wurtzite ZnO (P63mc), Ag on Zn's site next to N on O's site, charge +1, spin 1/2, about Cs symmetry, nucleus: N with 1 O at 1.27 Å, 1 Zn at 1.99 Å and 1 Ag at 2.12 Å, part of the defect and with the most spin / DFT-HSE06 (remark: this charge is never the stable one; the ground state is unsure) / principal component of A(¹⁴N) with the smallest absolute value 22.1 MHz / nitrogen-14 hyperfine interaction tensor eigenvalue with the middle absolute value -31.8 MHz / ¹⁴N HFC tensor principal value of greatest magnitude 87.4 MHz / core-polarization contribution to the ¹⁴N isotropic hyperfine coupling constant -55.6 MHz